Calculated properties

Calculations on the (11-20) surface of ScAlO3 in R3m (6.4 Å film) with GGA-PBEsol yield a surface energy per unit area of 1.4 J m⁻². Calculations on the (100) surface of BaAl4 in I4/mmm (13.6 Å film) with MACE-MPA-0 (machine-learned potential) yield a surface energy per unit area of 0.7 J m⁻². With PET-MAD-S 1.6 (machine-learned potential), we obtain for a (0001) slab of LaAu₃ intermetallic in P6₃/mmc, #194 (film 7.1 angstroms in thickness) a surface energy per unit area of 1.0 J m⁻². With GGA-PBE, we obtain for a (112̄0) slab of Ti₂Sn intermetallic in P6₃/mmc, #194 (film 7.0 angstroms in thickness) (remark: doubtful: it includes the strain energy of another functional's geometry) a surface energy per unit area of 1.4 J m⁻².